Simulation summary

compound & space group & functional & remark & net spin moment [μB per atom] \\
\hline
Fe$_3$Cr & Fm$\bar{3}$m & GGA-PBE & doubtful & 1.36 \\